Simulation summary

At the HSE level, BaTa2Se6 [C2/m] shows a hole effective mass mh* harmonically averaged over directions of 0.414 m_e.
At the HSE level, a substitutional Si impurity at the C site (next to 3 Hf, 1 Nb and 2 Ta) in Hf3Ta4NbC8 [P2/m, monoclinic] (substitution level 1/16) shows a N(E) within ~0.4 eV of EF of 0.228 states/eV per atom.
At the r²SCAN level, ordered Cs0.5Rb1.5LiSb [Pm, monoclinic] shows a ρ of 3.295 g/cm^3, an average nearest-neighbour interatomic distance of 3.222 angstrom, a length of lattice vector a of 6.950 angstrom, a unit cell dimension b of 6.557 angstrom, a lattice parameter c of 7.366 angstrom and a conventional-cell β of 103.8 °.
At the SG4 level, a substitutional Ir impurity at the Pt site in LaPtAuGa2 [Cmme, orthorhombic] (substitution level 1/6) (remark: doubtful: it includes the strain energy of another functional's geometry) shows a substitution energy of 0.86 eV.
At the HSE level, KRb5Au2Br4 [C2/m] shows a Rb–neighbour distance averaged over the 6 closest atoms of 3.505 angstrom and a K–neighbour distance averaged over the 6 closest atoms of 3.425 angstrom.
According to PBEsol+DMFT, a substitutional Zr impurity at the La site in SrLaNiO4 [Cmcm, orthorhombic] (substitution level 1/4) has a largest persistent d-electron local moment in the paramagnet of 1.654 μ_B and a largest equal-time local magnetic moment of any d shell of 1.772 μ_B.
At the r²SCAN level, a neutral Nb-site vacancy in Hf2NbMo3 [R-3m, rhombohedral] (24-atom host supercell, chemical potentials taken from the elemental phases) shows an E_form of 3.48 eV.
According to LDA, PuTe2 [P4/nmm, tetragonal] has a heat of formation of -0.96 eV per atom.